First-principles data

Rh5Cu (space group P-3m1, #164)
functional: PBEsol
DOS within ~0.2 eV of EF: 1.178 states/eV per atom